Calculated properties

orthorhombic V5Ni (Cmmm) was studied in DFT-LDA, where its density of electronic states g(E) within roughly 0.2 eV on either side of the Fermi level equals 1.173 states/eV per atom. La2ZnGa (P4/mmm) was studied in DFT (PBEsol), where its density of electronic states g(E) within roughly 0.2 eV on either side of the Fermi level equals 1.021 states/eV per atom, its average Fermi velocity equals 3.113 10⁵ m/s, its G_H equals 24.67 GPa, its Young's modulus (Voigt–Reuss–Hill average) equals 64.24 GPa, its elastic constant C11 equals 73.39 GPa and its elastic constant C12 equals 41.53 GPa. Within HSE06 hybrid DFT, tetragonal WPt2Ni (I4/mmm) (at the lattice parameters of WRu2Ni) is found to have a density of electronic states g(E) within roughly 0.2 eV on either side of the Fermi level of 0.453 states/eV per atom, a spin polarization P close to the Fermi level of 14.71 % and a largest single-site spin moment (m_max) of 0.153 μB. Within DFT-LDA, InGaTe (P3m1) (+2% uniaxial strain along [0001], other dimensions held) is found to have a density of electronic states g(E) within roughly 0.2 eV on either side of the Fermi level of 0.323 states/eV per atom, an average Fermi velocity of 8.058 10⁵ m/s, a strain energy E_s of 2.045 meV/atom and a stress along the uniaxial loading direction (positive for tension) of 1.223 GPa.